Simulation summary

Formula  Theory  Remark  Result
dissociation of adsorbed SiBr3N(CH3)2 into adsorbed N(CH3)2 and SiBr3 on Si-terminated hexagonal MoSi2(10-11)  RPBE//rev-vdW-DF2  a lower path, on which other bonds change too, may exist; the reactant is unbound in this method, so this means little  ETS − EIS, with the adsorbed reactant as initial state 1.68 eV
gas-phase ion-pair formation e⁻ + AlMe2(OMe) → AlMe(OMe)⁺ + CH3⁻ + e⁻  ωB97M-V//ωB97X-D3(BJ)  not checked against measurements  thermodynamic threshold energy at 0 K 9.82 eV